First-principles data

r2SCAN run on tetragonal KAlF4 in P4/mbm, No. 127 finished: minimum Al–F interatomic distance = 1.77 Å, minimum K–F interatomic distance = 2.84 Å
r2SCAN run on CuMgGeO4 in Imma finished: minimum Ge–O interatomic distance = 1.91 Å, minimum Cu–O interatomic distance = 1.97 Å, minimum Mg–O interatomic distance = 1.99 Å
r2SCAN run on rock-salt CdS in Fm-3m finished: minimum Cd–S interatomic distance = 2.73 Å
r2SCAN run on triclinic ordered Hf0.75Zr0.25O2 in P-1, No. 2 finished: minimum Hf–O interatomic distance = 2.04 Å, minimum Zr–O interatomic distance = 2.05 Å
r2SCAN+rVV10 run on monoclinic LaAgSe2 in P21/c, No. 14 finished: minimum Ag–Se interatomic distance = 2.60 Å, minimum La–Se interatomic distance = 3.03 Å
r2SCAN+U run on quadruple perovskite TmCu3Fe4O12 finished: minimum Cu–O interatomic distance = 1.86 Å, minimum Fe–O interatomic distance = 1.99 Å, minimum Tm–O interatomic distance = 2.56 Å
r2SCAN run on trigonal BaAlGeH in P3m1, No. 156 finished: minimum Al–H interatomic distance = 1.72 Å, minimum Al–Ge interatomic distance = 2.55 Å, minimum Ba–H interatomic distance = 2.61 Å
r2SCAN+rVV10 run on monoclinic BiTeSe3 in P21/m, No. 11 finished: minimum Te–Se interatomic distance = 2.47 Å, minimum Bi–Se interatomic distance = 2.87 Å